DFT results

formula & symmetry & case & functional & remark & isotropic component of the ¹⁷⁷Hf hyperfine tensor [MHz] & ¹⁷⁷Hf anisotropic hyperfine parameter b (A∥ = a + 2b) [MHz] \\
\hline
monoclinic HfO2 & P21/c & Ag on Hf's site, charge 0, spin 1/2, about C1 symmetry, nucleus: Hf with 7 O at 2.04 to 2.25 Å, 3.48 Å from the atom with the most spin & r2SCAN on HSE06 geometries & the isotropic part lacks core polarization & -6.54 & 0.35 \\